Computed values

Calculations on an H atom (of a hydroxyl; nearest O at 0.982 and 1.71 Å; its O has Ga at 1.85 Å (which has 4 O), Ga at 1.99 Å (5 O)) at interstitial H (charge +1; as a hydroxyl; nearest metals Ga at 2.3 Å, Zn at 2.5 Å, Zn at 2.6 Å, Ga at 2.6 Å and Zn at 2.8 Å) in a-InGaZnO4 obtained at a quenching rate of 270 K ps⁻¹ with LAK on r²SCAN geometries (remark: such values missed their lab check, which had only other elements; a learned potential made the glass; includes a lasting rearrangement of the glass) yield a ²H quadrupole coupling constant C_Q of 0.231 MHz and a quadrupolar asymmetry parameter ηQ of 0.13.